First-principles data

antiperovskite Ca3NBi (Pm-3m) was studied in PBE, where its E_form equals -1.01 eV/atom.